First-principles data

crystal, symmetry, theory, result
S2Ta3, "I4/mmm, no. 139", r2SCAN+rVV10, absorptive part of the interband relative permittivity at 0.5 eV 64; absorptive part of the interband relative permittivity at 0.75 eV 45; absorptive part of the interband relative permittivity at 1 eV 29; absorptive part of the interband relative permittivity at 1.25 eV 25; absorptive part of the interband relative permittivity at 1.5 eV 26; absorptive part of the interband relative permittivity at 2 eV 16
CsInCl2, C2/m, r2SCAN+rVV10, In–Cl nearest-neighbor distance 2.67 Å; Cs–Cl nearest-neighbor distance 3.36 Å
YAu11Ga, C2/m, r2SCAN, enthalpy of formation -0.2 eV atom⁻¹
C18H16ClNO, "P2_1, no. 4", HSE06, calculated band-gap energy 4.2 eV